Calculated properties

1. Sr2CdP2 (Cmc21): r²SCAN+rVV10 largest eigenvalue of κ_lat (r2SCAN, phonon BTE, T = 300 K) 3.80 W m⁻¹ K⁻¹, increase in lattice thermal conductivity on isotopic purification at 300 K (dispersion-corrected r2SCAN) 0.8 %
2. CsHoCdTe3 (Cmcm): r²SCAN+rVV10 largest eigenvalue of κ_lat (r2SCAN, phonon BTE, T = 300 K) 1.61 W m⁻¹ K⁻¹
3. Sr4BiAsO (I4mm): r²SCAN+rVV10 largest eigenvalue of κ_lat (r2SCAN, phonon BTE, T = 300 K) 2.08 W m⁻¹ K⁻¹
4. PtS (P42/mmc): r²SCAN largest eigenvalue of κ_lat (r2SCAN, phonon BTE, T = 300 K) 75.92 W m⁻¹ K⁻¹, r2SCAN isotope effect P = (κ_pure − κ_nat)/κ_nat on the lattice thermal conductivity at 300 K 5.0 %
5. gallium vanadium oxide Ga4V2O9 (C2/m), temperature: 300: r²SCAN (remark: without scattering by spins) largest eigenvalue of κ_lat (r2SCAN, phonon BTE, T = 300 K) 16.25 W m⁻¹ K⁻¹, Tr(κL)/3 of the isotopically pure material at 300 K (BTE, r2SCAN functional) 13.45 W m⁻¹ K⁻¹, lattice thermal conductivity κa at 300 K from r2SCAN BTE calculations 11.51 W m⁻¹ K⁻¹, lattice thermal conductivity along the b axis at 300 K (BTE, r2SCAN) 16.25 W m⁻¹ K⁻¹, κL,c(300 K) from DFT (r2SCAN) + phonon BTE 12.53 W m⁻¹ K⁻¹
6. strontium tantalum oxide SrTa8O14 (Pbam): r²SCAN largest eigenvalue of κ_lat (r2SCAN, phonon BTE, T = 300 K) 7.30 W m⁻¹ K⁻¹
7. Ca2SeBr2 (P-3m1): r²SCAN+rVV10 largest eigenvalue of κ_lat (r2SCAN, phonon BTE, T = 300 K) 5.35 W m⁻¹ K⁻¹
8. ordered AgInTe1.5S0.5 (C2): r²SCAN+rVV10 largest eigenvalue of κ_lat (r2SCAN, phonon BTE, T = 300 K) 0.88 W m⁻¹ K⁻¹
9. Mg3NF3 (Pm-3m): r²SCAN largest eigenvalue of κ_lat (r2SCAN, phonon BTE, T = 300 K) 19.35 W m⁻¹ K⁻¹
10. AlGeO3 (P-31m): r²SCAN largest eigenvalue of κ_lat (r2SCAN, phonon BTE, T = 300 K) 50.64 W m⁻¹ K⁻¹, r2SCAN isotope effect P = (κ_pure − κ_nat)/κ_nat on the lattice thermal conductivity at 300 K 3.74 %
11. Cu2InAlO4 (P-3m1): r²SCAN largest eigenvalue of κ_lat (r2SCAN, phonon BTE, T = 300 K) 22.86 W m⁻¹ K⁻¹, r2SCAN isotope effect P = (κ_pure − κ_nat)/κ_nat on the lattice thermal conductivity at 300 K 1.57 %
12. Ca2La2MgTi3O12 (P1): r²SCAN largest eigenvalue of κ_lat (r2SCAN, phonon BTE, T = 300 K) 2.74 W m⁻¹ K⁻¹
13. Ag2GaBSe4 (I-4): r²SCAN largest eigenvalue of κ_lat (r2SCAN, phonon BTE, T = 300 K) 0.76 W m⁻¹ K⁻¹
14. Ga2Te2S (Cc): r²SCAN+rVV10 largest eigenvalue of κ_lat (r2SCAN, phonon BTE, T = 300 K) 5.94 W m⁻¹ K⁻¹
15. ZrGe2O6 (P4_2/mnm), temperature: 300: r²SCAN largest eigenvalue of κ_lat (r2SCAN, phonon BTE, T = 300 K) 10.86 W m⁻¹ K⁻¹, Tr(κL)/3 of the isotopically pure material at 300 K (BTE, r2SCAN functional) 9.87 W m⁻¹ K⁻¹, r2SCAN BTE 4ph share of heat-carrying phonon scattering at T = 300 K 3.7 %, thermal-conductivity-weighted median phonon mean free path at 300 K from r2SCAN BTE calculations 14.8 nm, lattice thermal conductivity κa at 300 K from r2SCAN BTE calculations 9.06 W m⁻¹ K⁻¹, lattice thermal conductivity along the b axis at 300 K (BTE, r2SCAN) 9.06 W m⁻¹ K⁻¹
16. potassium sodium aluminum phosphide K2NaAlP2 (Ibam): r²SCAN largest eigenvalue of κ_lat (r2SCAN, phonon BTE, T = 300 K) 3.84 W m⁻¹ K⁻¹, r2SCAN isotope effect P = (κ_pure − κ_nat)/κ_nat on the lattice thermal conductivity at 300 K 0.37 %
17. scandium indium sulfide Sc3InS6 (I4_1/amd), temperature: 300: r²SCAN largest eigenvalue of κ_lat (r2SCAN, phonon BTE, T = 300 K) 6.46 W m⁻¹ K⁻¹, Tr(κL)/3 of the isotopically pure material at 300 K (BTE, r2SCAN functional) 6.27 W m⁻¹ K⁻¹, r2SCAN BTE 4ph share of heat-carrying phonon scattering at T = 300 K 5.1 %, thermal-conductivity-weighted median phonon mean free path at 300 K from r2SCAN BTE calculations 125.8 nm, lattice thermal conductivity κa at 300 K from r2SCAN BTE calculations 6.46 W m⁻¹ K⁻¹, lattice thermal conductivity along the b axis at 300 K (BTE, r2SCAN) 6.46 W m⁻¹ K⁻¹
18. Mg2CdTe3 (Cc): r²SCAN largest eigenvalue of κ_lat (r2SCAN, phonon BTE, T = 300 K) 5.51 W m⁻¹ K⁻¹
19. ZnAlPS (Pmn2_1), temperature: 300: r²SCAN largest eigenvalue of κ_lat (r2SCAN, phonon BTE, T = 300 K) 18.92 W m⁻¹ K⁻¹, Tr(κL)/3 of the isotopically pure material at 300 K (BTE, r2SCAN functional) 18.08 W m⁻¹ K⁻¹, r2SCAN BTE 4ph share of heat-carrying phonon scattering at T = 300 K 8.1 %, thermal-conductivity-weighted median phonon mean free path at 300 K from r2SCAN BTE calculations 346.4 nm, lattice thermal conductivity κa at 300 K from r2SCAN BTE calculations 18.92 W m⁻¹ K⁻¹, lattice thermal conductivity along the b axis at 300 K (BTE, r2SCAN) 16.24 W m⁻¹ K⁻¹
20. chalcopyrite CuGaS2: r²SCAN largest eigenvalue of κ_lat (r2SCAN, phonon BTE, T = 300 K) 12.04 W m⁻¹ K⁻¹
21. rubidium zinc oxide Rb2Zn3O4 (C2/c): r²SCAN largest eigenvalue of κ_lat (r2SCAN, phonon BTE, T = 300 K) 3.12 W m⁻¹ K⁻¹
22. scheelite ZrGeO4: r²SCAN largest eigenvalue of κ_lat (r2SCAN, phonon BTE, T = 300 K) 15.12 W m⁻¹ K⁻¹
23. KNaSmTaO5 (P4/nmm): r²SCAN largest eigenvalue of κ_lat (r2SCAN, phonon BTE, T = 300 K) 3.20 W m⁻¹ K⁻¹
24. Ag2HgGeTe4 (I-4): r²SCAN+rVV10 largest eigenvalue of κ_lat (r2SCAN, phonon BTE, T = 300 K) 0.45 W m⁻¹ K⁻¹, increase in lattice thermal conductivity on isotopic purification at 300 K (dispersion-corrected r2SCAN) 0.9 %
25. GeTeS (P2_1/c): r²SCAN+rVV10 largest eigenvalue of κ_lat (r2SCAN, phonon BTE, T = 300 K) 3.15 W m⁻¹ K⁻¹
26. CsTe2O6 (R-3m): r²SCAN largest eigenvalue of κ_lat (r2SCAN, phonon BTE, T = 300 K) 2.54 W m⁻¹ K⁻¹
27. Co2Si-type Sr2Ge: r²SCAN largest eigenvalue of κ_lat (r2SCAN, phonon BTE, T = 300 K) 1.26 W m⁻¹ K⁻¹
28. clinopyroxene CaMgGe2O6: r²SCAN largest eigenvalue of κ_lat (r2SCAN, phonon BTE, T = 300 K) 7.41 W m⁻¹ K⁻¹
29. Na2AuP (Cmcm): r²SCAN largest eigenvalue of κ_lat (r2SCAN, phonon BTE, T = 300 K) 1.41 W m⁻¹ K⁻¹
30. ZnIn2Se4 (I-4): r²SCAN+rVV10 largest eigenvalue of κ_lat (r2SCAN, phonon BTE, T = 300 K) 5.14 W m⁻¹ K⁻¹
31. PbFCl-type NdSeF: r²SCAN largest eigenvalue of κ_lat (r2SCAN, phonon BTE, T = 300 K) 4.77 W m⁻¹ K⁻¹
32. Mg2HgSe3 (Cc): r²SCAN+rVV10 largest eigenvalue of κ_lat (r2SCAN, phonon BTE, T = 300 K) 1.30 W m⁻¹ K⁻¹